First-principles data

Formula & Space group & System & Method & Substitutional energy [eV] \\
\hline
Si3GeO8 & R-3 & Al substituting for Si, 1 in 6 & DFT-PBEsol & 0.5 \\